{"formula": "clean anatase TiO2(101) surface", "case": "surface Ti atom (bonded to 5 O, and to Cl of the adsorbate; 0.8 Å below the adsorbate-free surface's top heavy atom; one of 2 alike) beside reacted SiCl4 (split into Cl3Si (on O and Ti) and Cl (on Ti)), areal coverage of 0.86 per square nanometer", "xc": "r2SCAN+rVV10", "remark": "other products may be lower", "d_min(Ti–O) [Å]": 1.80, "longest Ti–O bond [Å]": 2.06, "Ti(surface)-Cl(adsorbate) bond distance [Å]": 2.83}